Within PBEsol on rescaled r²SCAN geometries, an added oxygen atom in amorphous Ni50Ta50 (single cell, highest saddle of the easiest percolating path, neighbours Ni 1.94, Ta 1.98, Ta 2.00 Å, no ZPE) (remark: not checked against measurements; for H in metallic glasses such barriers are mostly above the measured ones; a learned potential made the glass) is found to have an activation energy Qp for permeation from gaseous triplet O2 on a per-atom basis of -1.93 eV and a diffusion activation energy ED of 1.83 eV.
an added oxygen atom in amorphous Ni50Zr50 (mean of the supercells, without zero-point correction) was studied in DFT (r2SCAN) (remark: not checked against measurements; for H in metallic glasses such barriers are mostly above the measured ones; a learned potential made the glass), where its activation energy Qp for permeation from gaseous triplet O2 on a per-atom basis equals -3.63 eV.
Within PBEsol on rescaled r²SCAN geometries, an added bromine atom in amorphous Ru50Ta50 (in one cell, at the highest saddle of the easiest endless path, with nearby atoms Ru 2.36, Ru 2.42, Ta 2.54, Ta 2.54, Ta 2.61, Ta 2.64 Å away, without zero-point energy) (remark: not checked against measurements; for H in metallic glasses such barriers are mostly above the measured ones; a learned potential made the glass) is found to have an activation energy of permeability (per atom, from Br2 gas) of 4.00 eV.
an added chlorine atom in amorphous Ru80P20 (in a single cell, highest saddle point of the easiest unbounded migration path, Ru neighbours at 2.25, 2.27, 2.29, 2.37 Å, ZPE-uncorrected) was studied in DFT (r2SCAN) (remark: not checked against measurements; for H in metallic glasses such barriers are mostly above the measured ones; a learned potential made the glass), where its activation energy of permeability (per atom, from Cl2 gas) equals 3.48 eV.
an added chlorine atom in amorphous TaC (mean of the supercells, without zero-point correction) was studied in RPBE on rescaled r²SCAN geometries (remark: not checked against measurements; an unconverged hop may be higher; leaves out a cell with no converged saddle; for H in metallic glasses such barriers are mostly above the measured ones; a learned potential made the glass), where its activation energy of permeability (per atom, from Cl2 gas) equals 4.42 eV.
an added sulfur atom in amorphous Ti42Si8N50 (mean of the supercells, without zero-point correction) was studied in DFT (r2SCAN) (remark: not checked against measurements; a cell of the glass isn't fully settled; the settled glass's own saddles weren't calculated, which makes the barrier unsure; for H in metallic glasses such barriers are mostly above the measured ones; a learned potential made the glass), where its activation energy Qp for permeation from gaseous triplet S2 on a per-atom basis equals 1.04 eV.
an added fluorine atom in amorphous Ir45Ta55 (in a single cell, highest saddle point of the easiest unbounded migration path, Ta neighbours at 2.03, 2.12, 2.15, 2.40 Å, ZPE-uncorrected) was studied in DFT (r2SCAN) (remark: not checked against measurements; for H in metallic glasses such barriers are mostly above the measured ones; a learned potential made the glass), where its activation energy of permeability (per atom, from F2 gas) equals -0.46 eV.
Within DFT (r2SCAN), an extra O atom in amorphous Hf41Si11N48 (in one cell, at the highest saddle of the easiest endless path, with nearby atoms Si 1.69, Si 1.73, Hf 2.34 Å away, without zero-point energy) (remark: not checked against measurements; for H in metallic glasses such barriers are mostly above the measured ones; a learned potential made the glass) is found to have an activation energy Qp for permeation from gaseous triplet O2 on a per-atom basis of -2.70 eV and a diffusion activation energy ED of 3.46 eV.
Within RPBE on rescaled r²SCAN geometries, an added helium atom in amorphous TiN (in a single cell, highest saddle point of the easiest unbounded migration path, Ti neighbours at 1.86, 1.91, 2.22, 2.27 Å, ZPE-uncorrected) (remark: not checked against measurements; for H in metallic glasses such barriers are mostly above the measured ones; a learned potential made the glass) is found to have an activation energy for helium permeation per atom, relative to the gas of 3.36 eV and a diffusion activation energy ED of 2.04 eV.
Within RPBE on rescaled r²SCAN geometries, an added boron atom in amorphous Ti35Al15N50 (mean of the supercells, without zero-point correction) (remark: not checked against measurements; the glass itself settled at a saddle, which makes this unsure; a cell of the glass isn't fully settled; the settled glass's own saddles weren't calculated, which makes the barrier unsure; for H in metallic glasses such barriers are mostly above the measured ones; a learned potential made the glass) is found to have an activation energy of permeation per atom, relative to α-rhombohedral B of 2.36 eV.
Within RPBE on rescaled r²SCAN geometries, an added argon atom in amorphous WSi2 (in one cell, at the highest saddle of the easiest endless path, with nearby atoms Si 2.39, W 2.39, Si 2.80 Å away, without zero-point energy) (remark: not checked against measurements; a cell of the glass isn't fully settled; the settled glass's own saddles weren't calculated, which makes the barrier unsure; the chain of hops may not join up in DFT; for H in metallic glasses such barriers are mostly above the measured ones; a learned potential made the glass) is found to have an activation energy for argon permeation per atom, relative to the gas of 10.02 eV.
an added boron atom in amorphous Ta4N5 (in one cell, at the highest saddle of the easiest endless path, with nearby atoms N 1.43, Ta 2.16, Ta 2.28, Ta 2.52, Ta 2.64 Å away, without zero-point energy) was studied in DFT (r2SCAN) (remark: not checked against measurements; for H in metallic glasses such barriers are mostly above the measured ones; a learned potential made the glass), where its activation energy of permeation per atom, relative to α-rhombohedral B equals 2.63 eV and its diffusion activation energy ED equals 3.20 eV.